Simulation summary

GdAgAu in Pnma was studied in r2SCAN meta-GGA, where its formation energy equals -0.60 eV per atom.
RhCo₄ in I4/m was studied in r2SCAN meta-GGA, where its formation energy equals 0.01 eV per atom.
NiFeLi₄Si₆ in P3̄m1 was studied in r2SCAN meta-GGA, where its formation energy equals -0.27 eV per atom.
Within r2SCAN meta-GGA, KAlSi in P4/nmm is found to have a formation energy of -0.15 eV per atom.